Y-substituted GaN in the layered hexagonal phase, kept flat, with Y at 16.7% cation-site occupancy, clamped to the wurtzite phase's (0001) plane at 0% biaxial strain, one quasi-random Ga40Y8N48 cell / r2SCAN+rVV10 / Bader charge of Ga (average): 1.66 e / Bader charge of Y (average): 2.00 e / Bader charge of N (average): -1.72 e
GaN with dual cation substitution by Li (8.33%) and Nb (8.33%) in the layered-hexagonal (h-BN-type) phase, layers held planar, stress-free, one quasi-random Ga40Li4Nb4N48 cell / r2SCAN+rVV10 / Bader charge of Ga (average): 1.69 e / Bader charge of Li (average): 0.88 e / Bader charge of Nb (average): 2.41 e / Bader charge of N (average): -1.68 e
wurtzite GaN with In on 33.3% of the cation sites, (0001) film at +1% biaxial strain, one quasi-random Ga32In16N48 cell / r2SCAN+rVV10 / Bader charge of Ga (average): 1.65 e / Bader charge of In (average): 1.56 e / Bader charge of N (average): -1.62 e
vacancy-compensated Hf-doped zinc-blende GaN (Hf on 18.8% and vacancies on 6.25% of cation sites), stress-free, one quasi-random Ga36Hf9N48 cell / r2SCAN+rVV10 / Bader charge of Ga (average): 1.64 e / Bader charge of Hf (average): 2.33 e / Bader charge of N (average): -1.67 e
wz-GaN with a cation-site Lu concentration of 8.33%, (0001) film at -1% biaxial strain, one quasi-random Ga44Lu4N48 cell / r2SCAN+rVV10 / Bader charge of Ga (average): 1.66 e / Bader charge of Lu (average): 1.95 e / Bader charge of N (average): -1.68 e
Y-substituted Ga0.75Sc0.25N in the layered hexagonal phase, kept flat, with Y at 8.33% cation-site occupancy, stress-free, one quasi-random Ga32Sc12Y4N48 cell / r2SCAN+rVV10 / Bader charge of Ga (average): 1.66 e / Bader charge of Y (average): 1.98 e / Bader charge of Sc (average): 1.90 e / Bader charge of N (average): -1.75 e
calcium- and zirconium-codoped wurtzite GaN, with 8.33% and 8.33% of cation sites occupied, respectively, (0001) film at 0% biaxial strain, one quasi-random Ga40Ca4Zr4N48 cell / r2SCAN+rVV10 / Bader charge of Ga (average): 1.65 e / Bader charge of Ca (average): 1.46 e / Bader charge of Zr (average): 2.31 e / Bader charge of N (average): -1.68 e
rock salt GaN with Mg on 12.5% of the cation sites and compensating vacancies on 4.17% of the N sites, stress-free, one quasi-random Ga42Mg6N46 cell / r2SCAN+rVV10 / Bader charge of Ga (average): 1.71 e / Bader charge of Mg (average): 1.72 e / Bader charge of N (average): -1.79 e